Q: What does RPBE//rev-vdW-DF2 give for MoCl adsorbed on Mo(110) (remark: the same calculation in rev-vdW-DF2 missed its lab check)?
A: The formation energy (against Mo(s), HCl(g) and H2(g)) is -0.45 eV.

Task: estimate the RPBE//rev-vdW-DF2 result for Al(acac)(CH3) adsorbed on Ru(10-15) (acac: acetylacetonate) (remark: the same calculation in rev-vdW-DF2 missed its lab check; some starts fell apart, so it may be short-lived).
Answer: formation energy (against Al(s), CH4(g), H2O(g) and H2(g)) 4.40 eV

Q: What does HSE06 (relaxed in HSE06) give for amorphous InGaZnO4 (quenching rate = 3 K/ps) with one O atom replaced by F (at an O site originally bonded to Zn at 1.99 Å, In at 2.03 Å, In at 2.05 Å, Fermi level at the conduction band minimum, against ½F2 and ½O2) (remark: a learned potential made the glass; not checked against measurements; one site in one model)?
A: The formation energy (charge +1) is -1.00 eV.

Task: estimate the HSE06 hybrid DFT result for F on O's site in amorphous Ga-Zn oxide (Ga:Zn = 1:5) (at an O site originally bonded to Ga at 1.87 Å, Zn at 2.02 Å, Zn at 2.03 Å, Zn at 2.12 Å, Fermi level at the conduction band minimum, against ½F2 and ½O2) (remark: a learned potential made the glass; not checked against measurements; one site in one model).
Answer: formation energy (charge +1) -0.40 eV

Q: What does rev-vdW-DF2 give for CH3N(CH3)CH2CN(CH2)CH3/NiSi2(111) (Si-terminated) (remark: this method missed its lab check)?
A: The formation energy (against CH4(g), NH3(g) and H2(g)) is 5.31 eV.

Q: What does r2SCAN+rVV10//rev-vdW-DF2 give for adsorbed CCHCHO on Ir(111) (remark: the same calculation in rev-vdW-DF2 missed its lab check)?
A: The formation energy (against CH4(g), H2O(g) and H2(g)) is 3.31 eV.

Task: estimate the RPBE//rev-vdW-DF2 result for cyclo-C(CHCH2)CHCHCHCH/IrAl(110) (Al/Ir termination) (remark: the same calculation in rev-vdW-DF2 missed its lab check).
Answer: formation energy (against CH4(g) and H2(g)) 8.53 eV

Task: estimate the HSE06 (relaxed in HSE06) result for F on O's site in amorphous In-Ga-Zn oxide (In:Ga:Zn = 1:2:1) (at an O site originally bonded to Ga at 1.82 Å, Ga at 1.90 Å, In at 2.20 Å, Fermi level at the conduction band minimum, against ½F2 and ½O2) (remark: a learned potential made the glass; not checked against measurements; one site in one model; the ion has left its site, so it's more like an interstitial near a neutral vacancy).
Answer: formation energy (charge -1) 0.59 eV

Q: What does HSE06 hybrid DFT give for interstitial oxygen in amorphous indium gallium zinc oxide (In:Ga:Zn = 1:1:4) (at a site where it rests at charge 0 as a peroxide ion, with O bonded to Zn at 1.94 Å, Zn at 1.94 Å, In at 2.54 Å, and O bonded to In at 2.12 Å, Zn at 2.21 Å, Fermi level at the conduction band minimum, against ½O2) (remark: a learned potential made the glass; not checked against measurements, and a related check on crystals missed; one site in one model)?
A: The formation energy (charge 0) is 0.84 eV and the formation energy (charge -2) is -1.12 eV.

Task: estimate the rev-vdW-DF2 result for RuCp adsorbed on Al-terminated RuAl(100) (remark: this method missed its lab check).
Answer: formation energy (against Ru(s), CH4(g) and H2(g)) 4.78 eV

Q: What does r2SCAN meta-GGA give for interstitial hydrogen near the interfaces of SiO2 on the polar basal faces of 4H-SiC (0.3 Å into the amorphous SiO2 from interface 2, the C face, (000-1), of 4H-SiC against SiO2, bonded to 1 C + 1 Si at charge +1, bonded to 1 Si at charge -1, Fermi level at the VBM of 4H-SiC, against H2 molecules) (remark: one site in one model; not converged with the cell's size; its depth differs with its charge; not checked against measurements)?
A: The formation energy (charge -1) is 3.49 eV.

Task: estimate the r2SCAN+rVV10//rev-vdW-DF2 result for CH3CHCH/ε-TaN(10-11) (N-terminated surface) (remark: the same calculation in rev-vdW-DF2 missed its lab check).
Answer: formation energy (against CH4(g) and H2(g)) 1.20 eV

Q: What does r2SCAN+rVV10//rev-vdW-DF2 give for adsorbed CH2C(O)CHO on Cu(111) (remark: the same calculation in rev-vdW-DF2 missed its lab check)?
A: The formation energy (against CH4(g), H2O(g) and H2(g)) is 4.86 eV.

Q: What does HSE06 hybrid DFT give for N on O's site in amorphous In-Ga-Zn oxide (In:Ga:Zn = 2:3:1) (at an O site originally bonded to Ga at 1.86 Å, In at 2.05 Å, Ga at 2.23 Å, Fermi level at the conduction band minimum, against ½N2 and ½O2) (remark: a learned potential made the glass; not checked against measurements, and a related check on crystals missed; one site in one model; may include the glass's own relaxation)?
A: The formation energy (charge +1) is 5.11 eV and the formation energy (charge -1) is 3.37 eV.

Task: estimate the optB88-vdW//rev-vdW-DF2 result for cyclo[CH2CH2CH2CH2CH2CH] adsorbed on Co(0001) (remark: the same calculation in rev-vdW-DF2 missed its lab check).
Answer: formation energy (against CH4(g) and H2(g)) 4.03 eV

Q: What does HISS give for the F-for-O substitution in amorphous In-Zn oxide with 2 In to every 1 Zn (at an O site originally bonded to In at 2.04 Å, In at 2.05 Å, In at 2.11 Å, Fermi level at the conduction band minimum, against ½F2 and ½O2) (remark: a learned potential made the glass; not checked against measurements; one site in one model)?
A: The formation energy (charge +1) is -1.13 eV.

Q: What does RPBE//rev-vdW-DF2 give for the CH3CHCH–MoSi2(110) adsorption system (tetragonal substrate, molybdenum/silicon surface termination) (remark: the same calculation in rev-vdW-DF2 missed its lab check)?
A: The formation energy (against CH4(g) and H2(g)) is 3.07 eV.

Q: What does r2SCAN+rVV10//rev-vdW-DF2 give for AlHI/Al3Ta(110) (Al-terminated) (remark: the same calculation in rev-vdW-DF2 missed its lab check)?
A: The formation energy (against Al(s) and HI(g)) is -1.80 eV.

Task: estimate the r2SCAN+rVV10//rev-vdW-DF2 result for CH3C(CH)OH on Al/Co-terminated CoAl(110) (remark: the same calculation in rev-vdW-DF2 missed its lab check; the slab's lower magnetic state isn't used).
Answer: formation energy (against CH4(g), H2O(g) and H2(g)) 2.35 eV

Q: What does HSE06 (relaxed in HSE06) give for interstitial oxygen in amorphous indium gallium zinc oxide (In:Ga:Zn = 10:1:1) (at a site where it rests at charge 0 as a peroxide ion, with O bonded to Zn at 2.10 Å, In at 2.28 Å, and O bonded to In at 2.18 Å, In at 2.19 Å, In at 2.37 Å, Fermi level at the conduction band minimum, against ½O2) (remark: a learned potential made the glass; not checked against measurements, and a related check on crystals missed; one site in one model)?
A: The formation energy (charge 0) is 1.05 eV.

Task: estimate the r2SCAN meta-GGA result for oxygen vacancy near the a-Al2O3/a-InGaZnO4 interface (2.0 Å into the amorphous Al2O3 from interface 1, at a site bonded to 2 Al + 1 In, Fermi level at the VBM of amorphous InGaZnO4, against O2 molecules) (remark: one site in one model; not checked against measurements).
Answer: formation energy (charge +1) 3.38 eV and formation energy (charge 0) 4.94 eV

Task: estimate the optB88-vdW//rev-vdW-DF2 result for CH3CNHCH3 adsorbed on Ni-terminated δ-Ni2Si(100) (axes b < a < c) (remark: the same calculation in rev-vdW-DF2 missed its lab check).
Answer: formation energy (against CH4(g), NH3(g) and H2(g)) 2.16 eV

Q: What does RPBE//rev-vdW-DF2 give for adsorbed Rh(C2H4)(PF3)2 on Rh(111) (remark: the same calculation in rev-vdW-DF2 missed its lab check)?
A: The formation energy (against Rh(s), CH4(g), HF(g), PH3(g) and H2(g)) is -0.82 eV.

Task: estimate the DD-PBE0 result for interstitial oxygen in amorphous indium gallium zinc oxide (In:Ga:Zn = 3:1:2) (at a site where it rests at charge 0 as a peroxide ion, with O bonded to Ga at 1.95 Å, Zn at 2.38 Å, and O bonded to Zn at 1.98 Å, In at 2.40 Å, In at 2.50 Å, Fermi level at the conduction band minimum, against ½O2) (remark: a learned potential made the glass; not checked against measurements, and a related check on crystals missed; one site in one model; includes a lasting rearrangement of the glass).
Answer: formation energy (charge -2) -1.44 eV